Calculated properties

DFT-r2SCAN gives CoFe2Mn3 (P2/m) (remark: not the ground state; doubtful) a heat of formation of 0.5 eV/atom.

DFT (LDA) gives AgK2Sb (Cmcm) (remark: doubtful: it includes the strain energy of another functional's geometry) a heat of formation of -0.4 eV/atom.